Relaxed structures from a DFT study of a Si vacancy near the interface of SiO2 on Si(111)

They can include metastable forms and reference structures, such as a clean host or a free molecule. Learned potentials proposed many of the starting structures, and made any amorphous part.

A periodic cell (H12O170Si363, charge -2), relaxed in HSE06:
545
Lattice="11.5491 13.3358 0 -11.5491 13.3358 0 -0.2515 0.7446 30.4363" pbc="T T T"
Si -2.012 3.616 0.564
Si -2.013 16.953 0.569
Si -0.115 0.276 0.706
Si 0.022 6.898 0.73
Si 3.748 6.929 0.729
Si -5.962 10.328 0.713
Si -1.974 10.256 0.684
Si 1.837 10.279 0.739
Si 5.594 10.334 0.697
Si -3.958 13.539 0.66
Si 7.598 13.542 0.663
Si -0.116 13.618 0.707
Si 0.017 20.235 0.739
Si 3.748 20.268 0.744
Si -1.974 23.591 0.687
Si 1.84 23.609 0.749
Si 1.95 3.451 0.756
Si -7.78 13.726 0.802
Si 3.768 13.73 0.806
Si 1.946 16.791 0.766
Si -5.883 16.931 0.838
Si 5.666 16.933 0.846
Si -3.935 6.852 0.859
Si -3.938 20.189 0.852
Si -0.095 2.502 1.45
Si -3.971 9.166 1.367
Si 7.579 9.167 1.365
Si -3.909 15.797 1.411
Si 7.642 15.8 1.413
Si 1.891 5.72 1.487
Si -1.941 5.8 1.489
Si -0.069 9.133 1.5
Si 3.741 9.15 1.522
Si -9.707 12.518 1.459
Si -5.888 12.52 1.525
Si -2.02 12.472 1.477
Si 1.84 12.522 1.458
Si 5.663 12.523 1.517
Si 9.532 12.471 1.483
Si -0.098 15.841 1.46
Si -1.946 19.137 1.492
Si 1.889 19.06 1.497
Si -0.068 22.469 1.508
Si -7.813 9.146 1.552
Si -5.895 19.153 1.584
Si 5.656 19.155 1.593
Si -7.736 15.836 1.772
Si 3.811 15.839 1.777
Si -0.088 2.49 3.828
Si -1.973 5.798 3.846
Si -0.088 9.137 3.85
Si -3.953 9.153 3.77
Si 7.604 9.154 3.768
Si -9.716 12.493 3.831
Si -2.019 12.477 3.833
Si 1.833 12.498 3.829
Si 9.534 12.477 3.84
Si -3.916 15.802 3.799
Si -0.092 15.829 3.837
Si 7.636 15.805 3.801
Si -1.976 19.134 3.847
Si 1.863 5.773 3.852
Si -7.804 9.138 3.902
Si 3.761 9.148 3.868
Si -5.877 12.491 3.878
Si 5.678 12.495 3.87
Si 1.857 19.111 3.863
Si -5.876 19.157 3.915
Si 5.67 19.156 3.925
Si -0.088 22.47 3.859
Si -7.769 15.821 4.059
Si 3.778 15.823 4.064
Si -3.919 4.696 4.609
Si -2.03 8.037 4.604
Si 1.838 8.013 4.618
Si 5.698 8.057 4.64
Si -3.942 11.359 4.615
Si -0.088 11.371 4.615
Si 3.749 11.379 4.642
Si 7.609 11.361 4.615
Si -2.006 14.699 4.623
Si 9.547 14.701 4.622
Si -3.921 18.03 4.606
Si -2.026 21.371 4.612
Si -0.086 24.704 4.624
Si -0.067 4.693 4.653
Si 3.77 4.72 4.735
Si -5.856 8.054 4.656
Si -7.805 11.374 4.656
Si -9.734 14.696 4.674
Si -5.817 14.697 4.689
Si 1.811 14.699 4.678
Si 5.733 14.7 4.686
Si -0.071 18.033 4.664
Si 3.764 18.057 4.745
Si 1.818 21.338 4.664
Si -3.923 4.704 6.969
Si -0.072 4.7 7.001
Si -5.868 8.046 7.014
Si -2.024 8.036 6.976
Si 1.841 8.025 6.971
Si 5.699 8.05 6.995
Si -7.807 11.365 7.016
Si -3.938 11.36 6.977
Si -0.094 11.373 6.973
Si 3.756 11.375 7.002
Si 7.616 11.357 6.977
Si -9.728 14.693 7.028
Si -5.835 14.696 7.032
Si -2.013 14.703 6.982
Si 1.815 14.697 7.032
Si 5.715 14.696 7.028
Si 9.542 14.701 6.984
Si -3.922 18.04 6.963
Si -0.085 18.038 7.012
Si 1.792 21.334 7.031
Si -2.025 21.364 6.985
Si -0.097 24.7 6.983
Si 3.775 4.714 7.06
Si 3.759 18.048 7.071
Si -0.102 0.241 7.798
Si -2.005 3.593 7.759
Si 1.844 3.589 7.795
Si -3.943 6.924 7.784
Si -0.086 6.932 7.763
Si 3.77 6.944 7.787
Si 1.822 10.249 7.752
Si -5.864 10.269 7.788
Si -2.011 10.258 7.771
Si 5.69 10.268 7.784
Si -7.783 13.592 7.799
Si -3.918 13.574 7.787
Si -0.109 13.581 7.8
Si 3.765 13.599 7.794
Si 7.632 13.573 7.781
Si -5.829 16.93 7.782
Si -2.009 16.926 7.76
Si 1.828 16.924 7.811
Si 5.711 16.931 7.773
Si -3.939 20.259 7.782
Si 3.747 20.274 7.812
Si -2.013 23.586 7.783
Si 1.81 23.569 7.779
Si -0.142 20.234 7.866
Si -2.001 3.6 10.107
Si 1.856 3.595 10.139
Si -0.075 6.934 10.122
Si 3.777 6.93 10.131
Si 1.819 10.247 10.104
Si -5.869 10.266 10.144
Si -2.008 10.266 10.136
Si 5.701 10.262 10.141
Si -3.93 13.583 10.135
Si 7.624 13.575 10.131
Si -5.8 16.944 10.124
Si -2.028 16.949 10.1
Si 5.716 16.931 10.116
Si -3.938 20.239 10.14
Si 1.783 23.548 10.134
Si -2.017 23.583 10.15
Si -3.952 6.927 10.151
Si -7.785 13.596 10.163
Si -0.114 13.592 10.157
Si 3.766 13.602 10.158
Si 11.443 13.576 10.155
Si 1.818 16.927 10.157
Si 3.718 20.256 10.16
Si -0.228 20.18 10.264
Si -0.084 2.484 10.885
Si -1.998 5.828 10.889
Si 1.858 5.823 10.909
Si -0.098 9.143 10.942
Si -3.932 9.162 10.917
Si 3.753 9.159 10.875
Si -9.724 12.441 10.892
Si -5.847 12.485 10.936
Si 1.824 12.463 10.884
Si 5.697 12.483 10.934
Si -3.889 15.797 10.913
Si -0.123 15.826 10.909
Si 7.64 15.803 10.886
Si -7.734 15.855 10.884
Si 3.782 15.853 10.894
Si 5.655 19.142 10.92
Si -5.862 19.158 10.941
Si -3.93 22.473 10.937
Si 3.74 22.488 10.892
Si -2.033 12.476 10.965
Si 9.521 12.467 10.965
Si 1.783 19.144 10.957
Si -0.137 22.426 10.983
Si -2.179 19.052 11.161
Si -0.047 2.497 13.225
Si -1.956 5.833 13.236
Si 3.754 9.169 13.211
Si -9.737 12.425 13.236
Si 1.827 12.453 13.228
Si 7.674 15.805 13.233
Si -7.668 15.908 13.225
Si 3.814 15.887 13.239
Si -3.705 16.114 13.235
Si 3.724 22.507 13.229
Si 1.959 5.824 13.265
Si -0.106 9.135 13.319
Si -3.935 9.17 13.275
Si -2.051 12.495 13.337
Si 5.704 12.5 13.297
Si 9.507 12.49 13.337
Si -5.809 12.577 13.294
Si -0.079 15.837 13.257
Si -5.531 19.14 13.274
Si 1.687 19.119 13.313
Si 5.632 19.13 13.277
Si -3.912 22.499 13.304
Si -0.235 22.35 13.354
Si -2.877 18.615 13.652
Si -9.616 14.713 13.811
Si 1.889 14.715 13.83
Si -5.886 8.049 13.934
Si 5.679 8.042 13.896
Si -5.669 14.891 13.948
Si 7.649 18.043 13.923
Si 0.001 4.718 14.011
Si 1.868 8.043 14.033
Si -7.758 11.403 14.015
Si 3.764 11.37 14.013
Si 5.724 14.754 14.014
Si -0.363 18.043 14.036
Si 1.808 21.362 14.041
Si -2.048 8.021 14.12
Si -0.122 11.377 14.057
Si -1.979 14.736 14.086
Si 9.6 14.735 14.099
Si -7.602 18.126 14.11
Si -2.194 21.097 14.134
Si -0.15 24.64 14.057
Si -3.965 11.367 14.166
Si 7.591 11.363 14.168
Si 3.672 18.075 14.172
Si -3.653 18.144 16.015
Si -9.586 14.708 16.089
Si 1.941 14.7 16.112
Si -3.837 4.673 16.235
Si -5.857 8.059 16.247
Si 5.728 8.057 16.215
Si -5.756 14.822 16.282
Si 0.028 4.724 16.359
Si 1.903 8.05 16.385
Si -7.79 11.392 16.363
Si -0.165 11.384 16.414
Si 3.75 11.357 16.358
Si 5.73 14.762 16.357
Si -0.002 18.046 16.356
Si 1.875 21.393 16.394
Si -0.163 24.719 16.411
Si -2.065 7.963 16.516
Si -1.925 14.793 16.482
Si 9.629 14.759 16.487
Si -7.691 18.101 16.547
Si -2.067 21.327 16.514
Si 7.557 11.348 16.582
Si -3.994 11.36 16.583
Si 3.776 18.084 16.612
Si -11.444 13.646 17.026
Si 3.81 13.598 17.014
Si -7.68 13.657 16.971
Si 0.073 13.652 17.045
Si -5.589 17.083 16.967
Si 1.895 3.476 17.114
Si -4.094 6.808 17.135
Si -0.02 6.944 17.146
Si 1.776 10.289 17.076
Si -3.905 13.679 17.141
Si 7.632 13.654 17.148
Si 1.831 16.805 17.145
Si 5.812 16.998 17.133
Si -4.047 20.164 17.133
Si -0.042 20.273 17.148
Si 1.786 23.64 17.079
Si -1.898 3.695 17.21
Si 5.574 10.159 17.241
Si -1.917 17.069 17.244
Si 3.895 7.07 17.263
Si -5.977 10.179 17.253
Si -2.055 10.189 17.285
Si 3.852 20.406 17.286
Si -2.044 23.535 17.298
H 3.763 13.632 18.494
H -7.714 13.723 18.451
O -10.97 13.819 18.61
O 0.555 13.807 18.631
O -5.253 17.298 18.587
O 1.603 3.007 18.697
O -4.636 6.488 18.689
O 1.656 10.312 18.712
O 1.562 16.336 18.728
O 6.138 17.235 18.747
O -4.618 19.882 18.686
O 1.676 23.668 18.715
O -4.109 13.859 18.773
O 7.463 13.867 18.777
O -1.799 3.927 18.854
O 4.151 7.45 18.88
O -6.279 9.861 18.871
O 5.268 9.855 18.861
O -2.014 9.98 18.938
O -1.777 17.235 18.898
O 4.145 20.798 18.894
O -2.002 23.371 18.955
Si 0.189 6.831 19.472
Si -10.307 14.988 19.509
Si 1.214 14.977 19.532
Si 0.211 20.17 19.467
Si -4.927 18.547 19.569
Si 6.569 18.528 19.626
H 1.228 5.844 19.845
Si -6.989 8.742 19.831
Si 4.564 8.73 19.817
H 1.278 19.207 19.831
O -1.268 6.283 20.031
O 0.634 8.284 20.1
Si 1.642 9.563 20.129
O -3.567 11.693 20.122
Si -3.511 13.301 20.143
O -1.221 19.603 20.063
O 0.642 21.632 20.091
Si 1.643 22.912 20.129
Si -2.013 4.839 20.183
O 7.971 11.717 20.169
Si 8.051 13.322 20.157
Si -1.989 18.171 20.204
O -1.997 13.802 20.34
O 9.571 13.813 20.335
O -8.983 14.43 20.254
O 2.548 14.429 20.267
O -3.605 4.932 20.432
Si -2.637 10.398 20.363
O -3.582 18.301 20.424
Si -2.638 23.757 20.381
O 3.172 9.2 20.497
O 3.172 22.555 20.51
O -6.187 18.661 20.61
O 0.169 1.927 20.684
O 0.148 15.25 20.713
O 5.33 18.722 20.667
O -3.54 22.597 21.045
O -5.996 8.496 21.116
O 5.556 8.487 21.105
O -3.543 9.254 21.052
O 1.144 10.64 21.218
O 1.138 23.987 21.216
O -1.471 10.72 21.412
O -4.339 13.845 21.385
O 7.227 13.914 21.38
Si -0.887 14.233 21.418
Si 10.687 14.248 21.405
O -1.479 24.075 21.44
O -1.421 4.167 21.511
O -6.777 14.733 21.558
O 4.769 14.744 21.555
O -1.435 17.501 21.551
Si -8.374 14.799 21.69
Si 3.171 14.805 21.695
O -0.128 12.901 21.916
O -0.111 26.251 21.912
Si 6.731 9.143 22.027
Si -4.82 9.152 22.037
Si -0.094 11.29 21.998
Si -0.092 24.64 22.005
O -8.834 16.291 22.13
O 2.715 16.298 22.137
Si -6.33 18.811 22.217
Si 5.204 18.843 22.273
Si -5.506 14.213 22.389
Si 6.044 14.233 22.384
O 1.424 6.789 22.561
O -5.233 10.602 22.623
O 6.315 10.59 22.62
O -1.501 15.103 22.647
O 10.079 15.123 22.633
O 1.415 20.153 22.577
O -4.896 6.073 22.684
O 3.969 6.406 22.713
O -4.897 19.397 22.653
O -8.897 13.777 22.842
O 2.658 13.781 22.85
O 3.962 19.776 22.769
Si -1.103 3.361 22.853
H 0.639 7.199 22.922
Si -1.115 16.672 22.876
H 0.615 20.539 22.93
O -6.408 17.411 23.026
O 5.127 17.434 23.065
O 0.433 3.503 23.238
O 5.617 12.958 23.243
O -5.949 12.96 23.274
O 0.425 16.791 23.255
O -4.419 8.386 23.43
O -4.948 15.317 23.41
O 6.583 15.329 23.424
O -4.417 21.705 23.414
Si 1.994 3.399 23.514
O 0.025 10.847 23.535
Si 1.988 16.731 23.522
O 0.035 24.196 23.542
Si 2.59 6.328 23.584
Si 2.567 19.678 23.609
Si -5.5 11.557 23.888
Si 6.054 11.559 23.875
Si -4.507 6.882 24.007
Si -4.511 20.198 23.982
O -1.869 3.993 24.113
O 2.494 4.802 24.073
Si -5.563 16.604 24.134
O -1.862 17.299 24.15
O 2.461 18.146 24.073
Si 5.983 16.615 24.157
Si -9.282 14.042 24.398
Si 2.274 14.047 24.405
O -3.114 6.314 24.634
O -9.227 15.631 24.647
O -3.118 19.633 24.615
O -10.795 13.589 24.673
O 0.76 13.597 24.678
O 2.34 15.636 24.657
O -6.725 11.061 24.809
O 4.826 11.071 24.796
O -4.339 17.387 24.805
O 7.216 17.396 24.817
Si 0.728 10.584 24.948
O 2.307 10.888 24.949
O -4.217 11.745 24.873
O 7.336 11.753 24.862
H -1.685 13.104 24.89
H 9.859 13.103 24.889
O 2.386 7.15 24.981
O -5.733 19.95 25.039
O 2.372 20.484 25.011
Si 0.726 23.923 24.959
O 2.306 24.218 24.968
Si -2.903 4.747 25.063
Si -2.91 18.072 25.067
O 5.817 19.966 25.06
O 0.597 9.021 25.277
O -8.24 13.256 25.349
O 0.587 22.361 25.291
O 3.314 13.257 25.355
O -6.552 16.213 25.35
O 5.004 16.217 25.377
Si -7.997 11.675 25.59
Si 3.553 11.674 25.581
Si -0.43 13.06 25.635
Si -0.435 26.396 25.634
O 0.011 11.542 26.034
O 0.006 24.881 26.043
Si 1.483 7.932 26.07
Si 1.469 21.274 26.091
Si -4.012 11.976 26.465
Si 7.534 11.977 26.456
O -2.447 4.633 26.611
O -2.474 17.971 26.622
Si -5.81 19.607 26.624
Si 5.739 19.614 26.643
O -4.029 13.542 26.849
O 7.504 13.541 26.85
O 0.353 7.137 26.946
O -2.61 11.3 26.913
O 8.935 11.306 26.914
Si -6.47 16.596 26.918
Si 5.082 16.604 26.942
O -0.569 13.957 26.959
O 10.975 13.963 26.954
O -5.762 18.048 27.029
O 5.793 18.056 27.047
O 0.341 20.475 26.961
O -4.503 7.026 27.175
O 2.477 8.582 27.171
O -7.78 11.469 27.183
O 3.766 11.453 27.172
O -4.507 20.361 27.162
O 2.466 21.922 27.192
O 4.371 6.81 27.254
O -5.183 11.266 27.288
O 6.361 11.251 27.262
O 4.369 20.149 27.272
O -7.916 16.652 27.608
O 3.635 16.667 27.625
O -5.634 15.466 27.695
O 5.917 15.473 27.722
O -0.615 3.141 27.813
O -0.914 9.373 27.791
O -3.068 15.74 27.834
O 8.484 15.741 27.809
O -0.623 16.48 27.801
O -0.922 22.712 27.798
Si -2.127 3.7 27.897
O -9.978 15.11 27.94
O 1.569 15.123 27.937
Si -2.134 17.038 27.903
Si 3.761 8.082 28.016
O -6.667 9.239 28.017
O 4.882 9.233 28.028
Si -6.537 10.843 28.015
Si 5.014 10.837 28.005
Si -4.257 14.686 27.966
Si 7.296 14.689 27.967
Si 3.759 21.425 28.027
Si -0.025 1.652 28.056
O -2.068 7.05 28.083
Si -0.631 7.787 28.067
Si -2.234 10.269 28.097
Si -0.027 14.994 28.053
O -2.079 20.389 28.088
Si -0.643 21.126 28.079
Si -2.242 23.608 28.098
O -3.48 22.571 28.243
Si -3.563 7.623 28.304
O -3.47 9.232 28.251
Si -3.576 20.962 28.296
Si -8.856 15.97 28.716
Si 2.687 15.979 28.724
O -2.329 4.42 29.337
O -2.321 17.761 29.343
O -0.455 1.071 29.497
O 0.011 7.615 29.531
O 3.381 7.679 29.52
O -2.076 11.087 29.474
O -6.497 11.336 29.541
O 5.071 11.35 29.524
O -4.273 14.076 29.456
O 7.302 14.082 29.458
O -0.454 14.42 29.498
O 0.001 20.954 29.541
O 3.389 21.033 29.535
O -2.084 24.424 29.476
O 1.991 3.812 29.598
O -8.038 14.911 29.638
O 3.503 14.916 29.643
O 1.982 17.153 29.607
O -4.247 7.223 29.691
H 1.595 10.989 29.683
O -4.261 20.564 29.683
H 1.61 24.311 29.694
H -6.296 17.685 29.794
H 5.253 17.692 29.802
